DFT results

compound  symmetry  theory  result
MoNa2Cl6  R-3  r2SCAN+U+rVV10 shifted to the HSE06 gap  theoretical absorption threshold measured from the band-gap energy 0.23 eV; photon energy hν at the 10 per micron onset of direct absorption 2.62 eV; direct optical absorption coefficient α at λ = 589 nm 0.78 per μm; maximum theoretical PV efficiency for a 0.5-micrometer-thick absorber (direct absorption only) 22.2 %
LiSrPuBr6  P-31c  r2SCAN+U  total magnetic moment per atom 0.56 Bohr magnetons per atom
MnSr2N3  Cmce  DFT-r2SCAN  NN Mn–N separation 1.74 Å; NN Sr–N separation 2.59 Å
Y3La3CaSe8  R-3m  r2SCAN+rVV10  CIELAB lightness L* 39; a* coordinate in CIELAB color space 7; CIELAB b* -3; C* 7